Computed values

At the hybrid DFT (HSE06) level, tetragonal NiSi$_2$Ti$_2$ (space group P4/mbm, tetragonal) shows a density of states N(E) averaged over approximately E$_F$ ± 0.4 eV of 0.367 states/eV per atom, a G$_{VRH}$ of 113.5 GPa, an isotropic Young's modulus in the Voigt–Reuss–Hill (VRH) scheme of 280.5 GPa, an elastic stiffness c11 of 308.8 GPa, an elastic stiffness c12 of 97.62 GPa and an elastic stiffness c13 of 129.1 GPa.
At the DFT-PBEsol level, a neutral Pd vacancy (site 3 of 4) in Sr3YPd8 (space group Cm) (36-atom cell) shows a density of states N(E) averaged over approximately E$_F$ ± 0.4 eV of 0.508 states/eV per atom.
At the mBEEF level, a neutral missing Sc atom in tetragonal CaIn$_6$Sc (space group P4/mmm, tetragonal) (32-atom cell) shows a density of states N(E) averaged over approximately E$_F$ ± 0.4 eV of 0.471 states/eV per atom.
At the optB88-vdW level, tetragonal GaPd$_2$SrZn (space group I-4m2, tetragonal) shows a density of states N(E) averaged over approximately E$_F$ ± 0.4 eV of 0.438 states/eV per atom.